First-principles data

| compound | symmetry | case | theory | remark | substitutional energy [eV] |
|---|---|---|---|---|---|
| rhombohedral Bi1 Sb1 Te3 | R3m | titanium-on-bismuth substitution, 1 in 7 | DFT-LDA | doubtful: it includes the strain energy of another functional's geometry | -0.46 |
| rock-salt TiN | Fm-3m | O substituting for N, 1 in 16 | DFT (PBE) | doubtful | -1.72 |